Computed values

formula; symmetry; theory; energy of formation [eV per atom]
Cl6 Cs2 K1 Tl1; #225; r2SCAN+rVV10; -1.84
As2 Ca1 Fe1 Ni1; #119; r²SCAN; -0.65